crystal, system, functional, remark, atoms-in-molecules (AIM) Bader charge of Zn [e], combined Bader charge of the ligands [e], "Δz(Zn), outward positive [angstrom]", shortest Zn–surface bond length [angstrom], number of surface atoms still bonded to the Zn atom
fluorinated wurtzite ZnO(101̄0) with 11.9 F/nm², "top Zn atom (originally bonded to 4 F and 1 O) carrying 2 THF, 1.34 nm² cell", r2SCAN+rVV10, "the surface is metastable, as it has a lower form", 1.44, 0.19, 1.50, 2.01, 3